DFT results

* zinc blende ZnO with Mn on 33.3% of the cation sites, stress-free, one quasi-random Zn32Mn16O48 cell: GGA-PBEsol (remark: not checked against measurements; an electronic state is unsure; a structure has almost no gap, so the k-mesh may be too coarse) relative energy (wurtzite phase = 0) 9.6 meV per formula unit